Simulation summary

At the DFT (r2SCAN) level, Y2CuAg intermetallic in P4/mmm shows a volume of 22.3 Å3/atom.
At the r2SCAN+rVV10 level, MnHg4Te4S in I-4 shows a maximum on-site magnetic moment of 4.31 Bohr magnetons, a μ_0M_s of 0.00 T and an energy advantage of parallel spin alignment over the best alternative arrangement of -15 meV per magnetic atom.
According to band alignment (HSE06, as a correction to r2SCAN), the (201) surface of strontium tantalum oxide SrTa2O6 in Pnma has a HSE06 conduction band offset relative to cubic SiC of 1.96 eV, an Ev(cubic SiC) − Ev at the HSE06 level of 0.64 eV and a lower of the HSE06 electron and hole injection barriers from cubic SiC at the lowest-energy surface of 0.64 eV.
According to DFT (r2SCAN), the yttrium iron telluride Y5Fe2Te2 in Cmcm has a K0 of 60 GPa.
At the the study of adsorption in HSE06 (starting from r2SCAN's structures) level, the (10-17) surface of PdCu6 intermetallic in R-3m shows a hybrid-DFT (HSE06) adsorption energy for *H of -0.323 eV, a HSE06 adsorption energy of CO of -1.20 eV and a ΔE_ads(H) − ΔE_ads(CO) (HSE06) of 0.87 eV.
According to DFT (r2SCAN), the platinum aluminum nitride PtAl35N36 in P3m1 has a net magnetization of 0.00 μ_B/atom.
At the DFT (r2SCAN) level, the (01-12) surface of CdCN2 in R-3m shows an ionization energy of 5.01 eV.
At the r2SCAN+U level, NiO2H in Cm shows a volume of 8.2 Å3/atom.